Calculated properties

With HSE06+D3(BJ), we obtain for a Hg_{Al} center in titanium aluminum bromide (TiAl2Br8) (space group C2/c, no. 15) (substitution level 1/8) (remark: doubtful) a theoretical width of the largest electronic gap close to EF of 1.330 eV.

Calculations on a neutral Ca_{Mg} center in Rb2CaMgBi2 intermetallic (space group P-4m2, no. 115) (24-atom simulation cell) with hybrid DFT (HSE06) yield a theoretical width of the largest electronic gap close to EF of 1.202 eV and a theoretical highest occupied to lowest unoccupied eigenvalue gap of 1.202 eV.